Simulation summary

monoclinic zirconium dioxide (P21/c), technetium substitutional on zirconium (TcZr), total magnetic moment 1 μB for q = -2 and 2 μB for q = -3 | DD-r2SCAN (remark: the spin is unsure; a lower electronic state was found; one charge is never the lowest (negative U); one vibration describes it poorly; from an extrapolated curve; such values missed their lab check) | S (q = -3, from the q = -2 geometry): 80
low quartz (silicon dioxide), vacancy–fluorine complex (VO–FO), net spin moment: 1 μB for charge 0, 0 μB for charge -1, metastable defect configuration for charge 0 | r2SCAN (remark: it has rearranged away from the named sites; one vibration describes it poorly; such values missed their lab check) | S (q = 0, from the q = -1 geometry): 93 | energy of the effective phonon mode at charge 0, 1D configuration coordinate for the 0/-1 transition: 21 meV | S (q = -1, from the q = 0 geometry): 83 | energy of the effective phonon mode at charge -1, 1D configuration coordinate for the 0/-1 transition: 36 meV | emission linewidth at 0 K for hole capture by the -1 charge state: 0.61 eV
alpha-Al2O3 (R-3c), Ga on Al's site next to interstitial H, net spin 0 μB at charge +1 and 1 μB at charge 0, in a metastable form at charge +1 | HSE06 (remark: one charge is never the lowest (negative U); one vibration describes it poorly; from an extrapolated curve; such values missed their lab check) | S (q = 0, from the q = +1 geometry): 57
β-silicon nitride, hafnium–carbon complex (HfSi–CSi), total magnetic moment 1 μB for q = -1 and 0 μB for q = -2 | HSE06 (remark: it has rearranged away from the named sites; one vibration describes it poorly; such values missed their lab check) | S (q = -1, from the q = -2 geometry): 40 | energy of the effective phonon mode at charge -1, 1D configuration coordinate for the -1/-2 transition: 74 meV | S (q = -2, from the q = -1 geometry): 29 | energy of the effective phonon mode at charge -2, 1D configuration coordinate for the -1/-2 transition: 54 meV